| Crystal | Space group | Method | Total energy with respect to the Cm configuration with 33% unlike-atom pairs [meV/atom] |
|---|---|---|---|
| ordered SnS₁.₅Se₀.₅ | Cm, no. 8 | PBE+D3(BJ) | 4.834 |